{"formula": "FeNi₂Te₄", "sg": "C2/m, no. 12", "case": "ε_biax = +3% in the (001) plane, all other strains zero", "xc": "PBEsol", "min. optical phonon freq. at Γ (imag. as negative) [cm^-1]": 56.71}
{"formula": "Ga₃PN₂", "sg": "Cmc2₁, no. 36", "xc": "HSE06", "min. optical phonon freq. at Γ (imag. as negative) [cm^-1]": 116.3}
{"formula": "RbAu₃Te₂", "sg": "P-3m1, no. 164", "xc": "LDA", "remark": "doubtful: it relaxed to a cell whose proportions differ from the given one's by over 8%", "min. optical phonon freq. at Γ (imag. as negative) [cm^-1]": 21.07, "one-third of the trace of the high-frequency dielectric tensor": 9.759, "directionally averaged long-wavelength refractive index": 3.124, "extraordinary minus ordinary refractive index": -0.460}
{"formula": "Ru2Al3", "sg": "P-3m1", "xc": "PBEsol", "min. optical phonon freq. at Γ (imag. as negative) [cm^-1]": 154.6}
{"formula": "ZrMo2O8", "sg": "Pmn21", "case": "-1% uniaxial strain along [001]", "xc": "r2SCAN", "min. optical phonon freq. at Γ (imag. as negative) [cm^-1]": 30.85, "one-third of the trace of the high-frequency dielectric tensor": 3.469, "directionally averaged long-wavelength refractive index": 1.863}
{"formula": "InBi", "sg": "P4/nmm", "case": "+0.75% shear strain between [100] and [001]", "xc": "r2SCAN", "remark": "doubtful: it relaxed to a cell whose proportions differ from the given one's by over 8%", "min. optical phonon freq. at Γ (imag. as negative) [cm^-1]": 40.98}
{"formula": "MoPt₂", "sg": "Immm, no. 71", "case": "[100] axis strained uniaxially by -1.5%", "xc": "PBEsol", "min. optical phonon freq. at Γ (imag. as negative) [cm^-1]": 110.8}
{"formula": "AcAgOSe", "sg": "P4/nmm", "case": "+0.5% biaxial strain in the (110) plane", "xc": "PBEsol", "min. optical phonon freq. at Γ (imag. as negative) [cm^-1]": 45.20}
{"formula": "AgCu5", "sg": "Cmmm", "xc": "EAM (force field)", "min. optical phonon freq. at Γ (imag. as negative) [cm^-1]": 104.5}
{"formula": "Mg₂Y₃Sc", "sg": "P4/mmm, no. 123", "xc": "HSE06", "min. optical phonon freq. at Γ (imag. as negative) [cm^-1]": 69.18}
{"formula": "TlAlPAs", "sg": "Cm, no. 8", "xc": "PET-OMat-S (machine-learned potential)", "min. optical phonon freq. at Γ (imag. as negative) [cm^-1]": 31.58}
{"formula": "Hg₂Zn₄S₃Se₃", "sg": "P3m1, no. 156", "case": "ε = +2% along [0001], all other strain components zero", "xc": "PET-OMAD-S (machine-learned potential)", "min. optical phonon freq. at Γ (imag. as negative) [cm^-1]": 22.86}